Calculated properties

| compound | symmetry | system | method | remark | energy of formation [eV/atom] |
|---|---|---|---|---|---|
| NiFe | P2/m, monoclinic | - | PBE | - | -0.03 |
| CdZnSnGeO6 | R3, rhombohedral | - | PBE | doubtful: it includes the strain energy of another functional's geometry | -1.34 |
| SnGeS2 | R-3m | - | PBE | doubtful: it includes the strain energy of another functional's geometry | -0.29 |
| PtCuAl | P3m1, trigonal | - | PBEsol | - | -0.35 |
| ScAlN2 | P3m1, trigonal | - | WC | doubtful: it includes the strain energy of another functional's geometry | -1.54 |
| Rb2WHgF6 | Fm-3m, cubic | - | PBEsol | - | -2.15 |
| HfMo2ReS8 | P3m1 | - | PBE+D3(BJ) | - | -0.93 |
| CoFe | R-3m, rhombohedral | - | PBEsol | - | 0.08 |
| Ag4MgGe | P-6m2, hexagonal | - | PBE | - | -0.02 |
| Hf2ZrSiO8 | Cmmm, orthorhombic | - | LAK | doubtful: it includes the strain energy of another functional's geometry | -3.51 |
| Co2ZrSnH6 | Amm2 | spins ferromagnetic | LDA | doubtful: it includes the strain energy of another functional's geometry | -0.28 |
| Pb5C3Ge2 | P3m1, trigonal | - | PBEsol | - | 1.09 |
| La4NiMn2O10 | I4/mmm | - | PBE+U | - | -2.96 |
| B4N3As | Imm2, orthorhombic | - | LDA | doubtful: it includes the strain energy of another functional's geometry | -0.58 |
| SnGe7 | P-43m, cubic | - | PBE | - | 0.03 |
| Tl2Ga2SSe3 | P3m1, trigonal | - | SevenNet-0 (machine-learned potential) | doubtful: it includes the strain energy of another functional's geometry | -0.32 |